Compound, Space group, Theory, Result
Hf2 Na3 Pa1 Te6, P-1, r2SCAN+rVV10, average partial charge on sodium by Bader partitioning 0.85 e; average partial charge on protactinium by Bader partitioning 1.74 e; average partial charge on hafnium by Bader partitioning 1.63 e; average partial charge on tellurium by Bader partitioning -1.26 e
CoPd3In2Se6, P-3m1, DFT (r2SCAN), average partial charge on cobalt by Bader partitioning 0.61 e; average partial charge on palladium by Bader partitioning 0.03 e; average partial charge on indium by Bader partitioning 0.80 e; average partial charge on selenium by Bader partitioning -0.38 e
Au1 Ca1 Mg1, P4/nmm, DFT (r2SCAN), average partial charge on calcium by Bader partitioning 1.38 e; average partial charge on magnesium by Bader partitioning 1.42 e; average partial charge on gold by Bader partitioning -2.80 e
Ir5 Ru1 Zr6, P2/m, DFT (r2SCAN), average partial charge on zirconium by Bader partitioning 1.67 e; average partial charge on ruthenium by Bader partitioning -1.21 e; average partial charge on iridium by Bader partitioning -1.77 e
Ga2 S1 Te2, Cc, r2SCAN+rVV10, average partial charge on gallium by Bader partitioning 0.89 e; average partial charge on tellurium by Bader partitioning -0.43 e; average partial charge on sulfur by Bader partitioning -0.90 e
Na1 P2 S6 Sc1, Fdd2, DFT (r2SCAN), average partial charge on sodium by Bader partitioning 0.88 e; average partial charge on scandium by Bader partitioning 1.88 e; average partial charge on phosphorus by Bader partitioning 1.33 e; average partial charge on sulfur by Bader partitioning -0.90 e
C8H12I2N4Se2, P-1, r2SCAN+rVV10, average partial charge on carbon by Bader partitioning 0.51 e; average partial charge on hydrogen by Bader partitioning 0.17 e; average partial charge on nitrogen by Bader partitioning -1.33 e; average partial charge on selenium by Bader partitioning 0.24 e; average partial charge on iodine by Bader partitioning -0.64 e
C1 S1 Te2 Y4, P2/m, DFT (r2SCAN), average partial charge on yttrium by Bader partitioning 1.73 e; average partial charge on carbon by Bader partitioning -2.43 e; average partial charge on tellurium by Bader partitioning -1.40 e; average partial charge on sulfur by Bader partitioning -1.69 e
Ce1 Na4 Np3 S8, R-3m, DFT (r2SCAN), average partial charge on sodium by Bader partitioning 0.87 e; average partial charge on cerium by Bader partitioning 1.85 e; average partial charge on neptunium by Bader partitioning 1.88 e; average partial charge on sulfur by Bader partitioning -1.37 e
Ag1 In1 Mn2 S4, I-42m, DFT (r2SCAN), average partial charge on silver by Bader partitioning 0.42 e; average partial charge on manganese by Bader partitioning 1.22 e; average partial charge on indium by Bader partitioning 1.35 e; average partial charge on sulfur by Bader partitioning -1.05 e
In1 Pd8 Y3, R3m, DFT (r2SCAN), average partial charge on yttrium by Bader partitioning 1.72 e; average partial charge on palladium by Bader partitioning -0.67 e; average partial charge on indium by Bader partitioning 0.24 e
La2In3SnTe6, C2/m, r2SCAN+rVV10, average partial charge on lanthanum by Bader partitioning 1.68 e; average partial charge on indium by Bader partitioning 0.59 e; average partial charge on tin by Bader partitioning 0.67 e; average partial charge on tellurium by Bader partitioning -0.96 e
Br1 Cl1 Hg2 S1, C2/m, r2SCAN+rVV10, average partial charge on mercury by Bader partitioning 0.68 e; average partial charge on sulfur by Bader partitioning -0.40 e; average partial charge on bromine by Bader partitioning -0.37 e; average partial charge on chlorine by Bader partitioning -0.58 e
Ga1 Mo2 O8 Tl1, P-3m1, DFT (r2SCAN), average partial charge on thallium by Bader partitioning 0.88 e; average partial charge on gallium by Bader partitioning 2.13 e; average partial charge on molybdenum by Bader partitioning 2.74 e; average partial charge on oxygen by Bader partitioning -1.06 e
Au6 Ba1 Ga1, R-3m, DFT (r2SCAN), average partial charge on barium by Bader partitioning 1.45 e; average partial charge on gold by Bader partitioning -0.38 e; average partial charge on gallium by Bader partitioning 0.82 e
Fe4Ni7Pt, P-1, DFT (r2SCAN), average partial charge on iron by Bader partitioning 0.41 e; average partial charge on nickel by Bader partitioning -0.12 e; average partial charge on platinum by Bader partitioning -0.81 e
Ni12 Si1 Sn3, P4/mmm, DFT (r2SCAN), average partial charge on nickel by Bader partitioning -0.18 e; average partial charge on tin by Bader partitioning 0.58 e; average partial charge on silicon by Bader partitioning 0.44 e
Gd1 Pd1 Sb2, P4/nmm, DFT (r2SCAN), average partial charge on gadolinium by Bader partitioning 1.58 e; average partial charge on palladium by Bader partitioning -0.61 e; average partial charge on antimony by Bader partitioning -0.48 e
As1 Ca1 Cl3 Sr2, P4/mmm, r2SCAN+rVV10, average partial charge on strontium by Bader partitioning 1.52 e; average partial charge on calcium by Bader partitioning 1.53 e; average partial charge on arsenic by Bader partitioning -2.01 e; average partial charge on chlorine by Bader partitioning -0.85 e
Bi6 Ca1 O20 P4, P-1, DFT (r2SCAN), average partial charge on calcium by Bader partitioning 1.67 e; average partial charge on bismuth by Bader partitioning 2.06 e; average partial charge on phosphorus by Bader partitioning 3.86 e; average partial charge on oxygen by Bader partitioning -1.47 e
Cl6 Hf1 Hg3 Se2, P-3m1, r2SCAN+rVV10, average partial charge on mercury by Bader partitioning 0.59 e; average partial charge on hafnium by Bader partitioning 2.50 e; average partial charge on selenium by Bader partitioning -0.15 e; average partial charge on chlorine by Bader partitioning -0.66 e
Cl6 Pb1 Rb1 Y1, P-31c, r2SCAN+rVV10, average partial charge on rubidium by Bader partitioning 0.88 e; average partial charge on lead by Bader partitioning 1.35 e; average partial charge on yttrium by Bader partitioning 2.18 e; average partial charge on chlorine by Bader partitioning -0.74 e
Au1 P1 Rb1, Cmce, r2SCAN+rVV10, average partial charge on rubidium by Bader partitioning 0.79 e; average partial charge on gold by Bader partitioning -0.39 e; average partial charge on phosphorus by Bader partitioning -0.39 e
SrAlPuO6, P-31c, r2SCAN+U, average partial charge on strontium by Bader partitioning 1.71 e; average partial charge on aluminum by Bader partitioning 2.59 e; average partial charge on plutonium by Bader partitioning 2.75 e; average partial charge on oxygen by Bader partitioning -1.18 e